SnPtS4 (space group C2/m) by rev-vdW-DF2 => bulk modulus 44 GPa